First-principles data

Ca2TiO4 in the Ruddlesden-Popper structure, (001) film at +2% biaxial strain, space group P42/ncm, the ideal Ruddlesden-Popper cell's axes a ≤ b, single domain at 0 K and fixed strain by GGA-PBEsol (remark: the same calculation in r2SCAN+rVV10 missed its lab check) => isotropic average of the static dielectric tensor 221, out-of-plane static κ 18.4, static relative permittivity along the a axis 322, total (electronic + ionic) dielectric constant along b 322, ε_c(0) 18.4
the gas-phase abstraction PtCl2(CO)2 + SiH3 → PtCl(CO)2 + SiH3Cl by r2SCAN-D4//ωB97X-D3(BJ) (remark: the same calculation in ωB97M-V missed its lab check on transition metals' reaction enthalpies; strong spin-orbit coupling is left out) => heat of reaction ΔH at 298 K -119.8 kJ/mol
an adlayer of NH2 on Al/Ir-terminated IrAl(110), 1.02 nm² cell by optB88-vdW//rev-vdW-DF2 (remark: not checked against measurements) => average formation energy per adsorbed species at 1.0 per square nanometre, relative to NH3 and H2 in the gas phase -0.55 eV, average formation energy per adsorbed species at 3.9 per square nanometre, relative to NH3 and H2 in the gas phase -0.54 eV, average formation energy per adsorbed species at 5.9 per square nanometre, relative to NH3 and H2 in the gas phase -0.51 eV, average formation energy per adsorbed species at 7.8 per square nanometre, relative to NH3 and H2 in the gas phase -0.49 eV, average formation energy per adsorbed species at 8.8 per square nanometre, relative to NH3 and H2 in the gas phase -0.37 eV
non-crystalline SiO2 with 4.1 surface OH groups per square nanometer, inhibitor layer of tris(dimethylamino)(methyl)silane (bound by SiMe(NMe2)3 + H* → SiC5H15N2* + C2H7N), 1.45 nm² cell, 0.7 molecules per nm² by r2SCAN+rVV10 (remark: one patch of a glass that a learned potential made; the slab has a lower form) => mean silicon-oxygen bond length to the surface 1.64 Å, mean q_B of the largest adsorbed fragment of each molecule 0.95 e, inhibitor-induced change in the dipole moment of the cell, relative to the uninhibited surface, positive if its positive end points away from the surface 0.36 e Å
bare (0001) face of Ru, one impact of a neutral 25 eV Ar atom, incident along the normal, aimed at a point 0.1 Å from the middle of the widest gap between the top atoms, on a line that passes 1.46 Å from Ru at the top and 1.58 Å from Ru at the top, slab at 0 K, depths below the host's highest atom, negative above it by r2SCAN molecular dynamics (remark: one trajectory, not a mean) => kinetic energy (KE) of the bombarding particle after 35.8 fs 3.57 eV, kinetic energy (KE) of the bombarding particle after 66.7 fs 1.80 eV, kinetic energy (KE) of the bombarding particle after 86.5 fs 2.80 eV, kinetic energy (KE) of the bombarding particle after 103.6 fs 3.18 eV, kinetic energy (KE) of the bombarding particle after 120.1 fs 3.27 eV, kinetic energy (KE) of the bombarding particle after 136.4 fs 3.28 eV
reaction Cu(hfac)2* → Cu(CF3C(O)CC(CF3)O)(hfac)* + H* on Al-terminated θ-CuAl2(001) precovered with 3.8 CH3 per nm², 1.83 nm² cell, hfac: hexafluoroacetylacetonate by harmonic transition-state theory on r2SCAN+rVV10//rev-vdW-DF2 (remark: the same calculation in rev-vdW-DF2 missed its lab check on clean surfaces' barriers; the surface itself rearranges; it may split as it lands; the search may have missed a lower arrangement of the layer; may be too fast, as any rise to the separated fragments isn't counted) => 200 °C forward rate constant, log10(k/s⁻¹) -13.2, 300 °C forward rate constant, log10(k/s⁻¹) -8.6, 400 °C forward rate constant, log10(k/s⁻¹) -5.3
amorphous AlF3, ligand transfer F* + SiCl4 → Cl* + SiFCl3, which hands Cl to a top Al atom (originally bonded to 5 F), 1.39 nm² cell by r2SCAN+rVV10 (remark: one site of one small amorphous model) => ZPE(TS) − ZPE(adsorbed state) -0.01 eV, ZPE correction to E_TS (referenced to separated reactants) 0.01 eV, zero-point correction to the adsorption energy before reaction 0.02 eV, ZPE(separated products) − ZPE(separated reactants) 0.00 eV
Mo2C (molybdenum hemicarbide) (space group Pbcn, No. 60), neutral missing C atom, removed C referred to the pure element by PBEsol on rescaled r2SCAN geometries (remark: not checked against measurements) => formation enthalpy 1.08 eV
clean Si(100)-p(2×2) with buckled dimers, SiH3Cl adsorbed, 1.18 nm² cell by rev-vdW-DF2//r2SCAN+rVV10 (remark: this method missed its lab check on desorption) => E_ads of the molecule (negative = bound) -0.47 eV
Ga_B in free-standing monolayer h-BN by r2SCAN+rVV10 (remark: the conduction band edge is a weakly bound state; such values missed their lab check) => (0/−1) acceptor level below the conduction band 1.44 eV
a-InSnZnO_x (In:Sn:Zn = 4:1:1) by r2SCAN meta-GGA (remark: a learned potential made the glass; not checked against measurements) => mean In Bader charge 1.94 e, mean Sn Bader charge 2.53 e, mean Zn Bader charge 1.31 e, mean O Bader charge -1.29 e
monoclinic hafnium dioxide (space group P2_1/c, No. 14), complex of substitutional Zr on the Hf site and H at an interstitial site, net spin 1 μB at charge 0 and 0 μB at charge -1, in a metastable form at charge 0 by r2SCAN + one-dimensional multiphonon theory with HSE06 coupling (remark: one charge is never the lowest (negative U); the host also self-traps holes; from an extrapolated curve; other routes probably dominate; near or past the s-wave limit, so it only shows fast capture; depends on where the coupling is taken; such values missed their lab check badly, and real capture can be far faster) => direct multiphonon-emission cross section for valence-band hole capture at room temperature, q = -1 5.7e-14 cm²